Ta on the C site (TaC) in 4H-SiC [P6_3mc] (polytype 4H, site C(k), defect charge +1, Ta off-site after relaxation, defect density 1e20 cm^-3, scattering by free carriers excluded) was studied in r2SCAN + T-matrix and Boltzmann transport (remark: this method missed its lab check on dopants that give free carriers), where its mean rate of pure mass-difference scattering of phonons by defects at 2 THz equals 4.1 ns⁻¹, its mean rate of pure mass-difference scattering of phonons by defects at 3 THz equals 49 ns⁻¹, its mean rate of pure mass-difference scattering of phonons by defects at 4 THz equals 670 ns⁻¹, its mean rate of pure mass-difference scattering of phonons by defects at 6 THz equals 150 ns⁻¹, its mean rate of pure mass-difference scattering of phonons by defects at 8 THz equals 64 ns⁻¹ and its mean rate of pure mass-difference scattering of phonons by defects at 12 THz equals 80 ns⁻¹. Within r2SCAN + T-matrix and Boltzmann transport, Bi on the Ge site (BiGe) in zinc-blende GeSi [F-43m] (ordered approximant, net defect charge +1 e, 1×10²⁶ defects/m³, e-ph scattering omitted) (remark: this method missed its lab check on dopants that give free carriers; the real, disordered material conducts heat much less well) is found to have a mean rate of pure mass-difference scattering of phonons by defects at 0.5 THz of 0.037 ns⁻¹, a mean rate of pure mass-difference scattering of phonons by defects at 1 THz of 0.80 ns⁻¹, a mean rate of pure mass-difference scattering of phonons by defects at 1.5 THz of 8.2 ns⁻¹, a mean rate of pure mass-difference scattering of phonons by defects at 2 THz of 120 ns⁻¹, a mean rate of pure mass-difference scattering of phonons by defects at 3 THz of 56 ns⁻¹ and a mean rate of pure mass-difference scattering of phonons by defects at 4 THz of 40 ns⁻¹. Zn on the Ga site (ZnGa) in alpha-Ga2O3 [R-3c] (q = -1, defect density 1×10²⁰ cm⁻³, without phonon-carrier scattering) was studied in HSE06 (partly with r2SCAN force constants) + T-matrix and Boltzmann transport (remark: the same calculation in r2SCAN missed its lab check on dopants that give free carriers), where its mean rate of pure mass-difference scattering of phonons by defects at 1.5 THz equals 0.0010 ns⁻¹, its mean rate of pure mass-difference scattering of phonons by defects at 2 THz equals 0.0036 ns⁻¹, its mean rate of pure mass-difference scattering of phonons by defects at 3 THz equals 0.027 ns⁻¹, its mean rate of pure mass-difference scattering of phonons by defects at 4 THz equals 0.19 ns⁻¹, its mean rate of pure mass-difference scattering of phonons by defects at 6 THz equals 0.40 ns⁻¹ and its mean rate of pure mass-difference scattering of phonons by defects at 8 THz equals 0.53 ns⁻¹. Within HSE06 (partly with r2SCAN force constants) + T-matrix and Boltzmann transport, P on the O site (PO) in wurtzite ZnO (q = -1, defect density 1×10²⁰ cm⁻³, without phonon-carrier scattering) (remark: the same calculation in r2SCAN missed its lab check on dopants that give free carriers; the change in the bonds probably reaches beyond the atoms calculated) is found to have a mean rate of pure mass-difference scattering of phonons by defects at 1.5 THz of 0.039 ns⁻¹, a mean rate of pure mass-difference scattering of phonons by defects at 2 THz of 0.12 ns⁻¹, a mean rate of pure mass-difference scattering of phonons by defects at 3 THz of 1.0 ns⁻¹ and a mean rate of pure mass-difference scattering of phonons by defects at 4 THz of 0.85 ns⁻¹. Within PBEsol (partly with r2SCAN force constants) + T-matrix and Boltzmann transport, Mg on C's site in C [Fd-3m] (charge -2, no free-carrier scattering, 1e20 defects/cm³) (remark: the same calculation in r2SCAN missed its lab check on dopants that give free carriers; from a small supercell, whose images affect the defect strongly) is found to have a mean rate of pure mass-difference scattering of phonons by defects at 4 THz of 0.050 ns⁻¹, a mean rate of pure mass-difference scattering of phonons by defects at 6 THz of 0.29 ns⁻¹, a mean rate of pure mass-difference scattering of phonons by defects at 8 THz of 1.1 ns⁻¹, a mean rate of pure mass-difference scattering of phonons by defects at 12 THz of 11 ns⁻¹, a mean rate of pure mass-difference scattering of phonons by defects at 16 THz of 64 ns⁻¹ and a mean rate of pure mass-difference scattering of phonons by defects at 24 THz of 46 ns⁻¹. Within r2SCAN + T-matrix and Boltzmann transport, As on the In site (AsIn) in cubic InP [F-43m] (neutral, defect concentration 1 × 10²⁰ cm⁻³) (remark: this method missed its lab check) is found to have a mean rate of pure mass-difference scattering of phonons by defects at 0.5 THz of 0.0062 ns⁻¹, a mean rate of pure mass-difference scattering of phonons by defects at 1 THz of 0.13 ns⁻¹, a mean rate of pure mass-difference scattering of phonons by defects at 1.5 THz of 1.1 ns⁻¹, a mean rate of pure mass-difference scattering of phonons by defects at 2 THz of 8.3 ns⁻¹ and a mean rate of pure mass-difference scattering of phonons by defects at 3 THz of 36 ns⁻¹. Within PBEsol (partly with r2SCAN force constants) + T-matrix and Boltzmann transport, Ga on the Al site (GaAl) in α-Al2O3 [R-3c] (charge state -2, off-center Ga, free-carrier scattering neglected, defect concentration 1×10²⁰ cm⁻³) (remark: the same calculation in r2SCAN missed its lab check on dopants that give free carriers) is found to have a mean rate of pure mass-difference scattering of phonons by defects at 2 THz of 0.24 ns⁻¹, a mean rate of pure mass-difference scattering of phonons by defects at 3 THz of 1.6 ns⁻¹, a mean rate of pure mass-difference scattering of phonons by defects at 4 THz of 8.2 ns⁻¹, a mean rate of pure mass-difference scattering of phonons by defects at 6 THz of 130 ns⁻¹, a mean rate of pure mass-difference scattering of phonons by defects at 8 THz of 77 ns⁻¹ and a mean rate of pure mass-difference scattering of phonons by defects at 12 THz of 35 ns⁻¹.